Calculated properties

Na$_{5}$Co$_{2}$O$_{5}$ (C2/c, #15); r2SCAN+U; V/N 13.6 Å³ per atom
ScZrPd$_{2}$Zn$_{2}$ (P$\bar{3}$m1, #164); r2SCAN; V/N 16.9 Å³ per atom
ScNbRu$_{2}$ (Fm$\bar{3}$m, #225); r2SCAN; V/N 15.9 Å³ per atom
CaCoFeF6 (P42nm); r2SCAN+U; V/N 13.2 Å³ per atom
Sr2AuSn3 (Cm); r2SCAN; V/N 28.5 Å³ per atom
Sc$_{4}$RuGa$_{3}$ (P4/mmm, #123); r2SCAN; V/N 18.1 Å³ per atom
K$_{2}$LiMnO$_{4}$ (C2/m, #12); r2SCAN+U; V/N 14.7 Å³ per atom
Li$_{3}$PmTb$_{2}$Se$_{6}$ (C2/m, #12); r2SCAN; V/N 23.8 Å³ per atom